Ca₄GeTe₂S₃ (space group C2) by HSE -> average S nearest-neighbor distance 2.669 angstrom, average Te nearest-neighbor distance 2.972 angstrom
Sc3RhPd2Ga3 (space group P-62m), neutral Pd vacancy, 27-atom cell, from the pure elements by SevenNet-0 (machine-learned potential) -> ΔEf 1.99 eV
PtAu8Ag6 (space group R-3), neutral Au vacancy (next to 6 Ag and 7 Au), 30-atom cell, from the pure elements by r²SCAN -> ΔEf 0.65 eV
intermetallic Mg₄Au₂Sn(101̄1) surface (space group R3̄m), 11.9 Å thick film by HSE -> calculated Eg 0.00 eV
InGa4PAs4 (space group R3m), (11-20) surface, 6.0 Å film by HSE -> mean NN distance 2.435 angstrom, slab thickness between the outermost nuclei 4.878 angstrom, shortest interatomic distance d_min 2.327 angstrom
VPt₂S₄Te₂ (space group C2/m), atomically thin sheet, 2 layers thick by HSE06+D3(BJ) -> net magnetization 0.14 μ_B/atom
lithium beryllium arsenide (LiBeAs) (space group P6₃mc), (112̄0) surface, 9.6 Å thick film by EV93 -> ionization potential 3.64 eV
intermetallic TiNi₄Cu₃(1 0 0) surface (space group I4/mmm), 9.1 Å thick film by HSE -> calculated Eg 0.00 eV